Computed values

Si(100)-(2×1):H surface (initially one H per dimer atom) with HCl added at a coverage of 3.4 nm⁻², recoil ejection of SiCl3 from the surface, kick along the outward normal to the group SiCl3 as a whole, which has 1 Si-Si bond to the surface and whose Si lies 1.19 Å below the highest atom, 1.18 nm² cell at 0 K, one trajectory after a recoil of 4.373 eV | r²SCAN molecular dynamics | kinetic energy of the SiCl3 along the normal (at 20.59 fs) 3.73 eV | kinetic energy of the SiCl3 along the normal (at 44.79 fs) 2.66 eV | kinetic energy of the SiCl3 along the normal (at 73.39 fs) 1.61 eV | kinetic energy of the SiCl3 along the normal (at 112.99 fs) 0.64 eV | kinetic energy of the SiCl3 along the normal (at 189.99 fs) 0.17 eV